Simulation summary

Calculations on a (010)-oriented surface of LaAu3As2 (P-1) (14.1-Å-thick slab) with PBEsol yield an electron work function of 4.39 eV.
With r2SCAN+rVV10, we obtain for a (010)-oriented surface of Ti2CoNiSi2 (Pmc21) (20.7-Å-thick slab) an electron work function of 3.78 eV.
With PBEsol, we obtain for a (110)-oriented surface of HfZrMoZn (P4mm) (7.1-Å-thick slab) an electron work function of 4.37 eV.
With SG4, we obtain for a (100) film of CaMgPd (about 14 Å thick) an electron work function of 3.71 eV.
Calculations on a (100)-oriented surface of Ba8Ca (I4/mmm) (6.4-Å-thick slab) with PBEsol yield an electron work function of 2.45 eV.
With r2SCAN, we obtain for a (110)-oriented surface of Rh2CuAl (Fm-3m) (8.3-Å-thick slab) an electron work function of 4.91 eV.
Calculations on the (110) surface of Co5InAl4 (P4/mmm) (6.0 Å film) with LDA yield an electron work function of 4.90 eV.
Calculations on a (10-10)-oriented surface of Sc2Pd3Al (P-3m1) (3.9-Å-thick slab) with PBEsol yield an electron work function of 3.73 eV.
With MGGAC, we obtain for a (001)-oriented surface of CaCu2In (Pmma) (7.2-Å-thick slab) an electron work function of 3.89 eV.
With vdW-DF3-opt1, we obtain for a (110)-oriented surface of Heusler ScPd2In (6.9-Å-thick slab) an electron work function of 4.30 eV.
Calculations on a (100)-oriented surface of HfAgGe2 (P4/nmm) (5.8-Å-thick slab) with PBEsol yield an electron work function of 4.42 eV.
With MVS, we obtain for a (010)-oriented surface of La6C2N (C2/m) (7.3-Å-thick slab) an electron work function of 2.44 eV.
With r2SCAN, we obtain for the (110) surface of Sc4ZrZn (P4/mmm) (9.1 Å film) an electron work function of 3.11 eV.
With vdW-DF3-opt2, we obtain for a sheet of Hf2TiSe2Te4 (C2/m) (1 layer) an electron work function of 5.08 eV.
With r2SCAN, we obtain for a (100)-oriented surface of Pd2Cu2InSn (I4mm) (3.8-Å-thick slab) an electron work function of 4.51 eV.
With PBEsol, we obtain for a (11-20)-oriented surface of AuCu5Sn6 (P-31m) (7.2-Å-thick slab) an electron work function of 4.27 eV.
Calculations on a (11-20)-oriented surface of VNiGa (P63/mmc) (4.1-Å-thick slab) with r2SCAN yield an electron work function of 4.92 eV.
Calculations on the (101) surface of Nb5Mo4Fe (P4/mmm) (9.3 Å film) with PBEsol yield an electron work function of 3.60 eV.
With HISS, we obtain for a (010)-oriented surface of GeSi3C3Sn (Amm2) (6.9-Å-thick slab) an electron work function of 4.93 eV.
Calculations on a (100)-oriented surface of ScPdAuAg (I-4m2) (8.0-Å-thick slab) with v2-sregTM yield an electron work function of 4.24 eV.
Calculations on the (001) surface of NpSi (Cmcm) (6.8 Å film) with PBEsol yield an electron work function of 4.20 eV.
Calculations on a (100)-oriented surface of AgSnBi (I4mm) (5.0-Å-thick slab) with r2SCAN yield an electron work function of 3.86 eV.
With PBEsol, we obtain for a (100)-oriented slab of IrCu (thickness ≈ 11 Å, indexed as {111} in the underlying cubic cell) an electron work function of 5.33 eV.
With r2SCAN+SOC, we obtain for a (10-10)-oriented surface of Y3RhAl3Sn2 (P-62m) (12.4-Å-thick slab) an electron work function of 3.36 eV.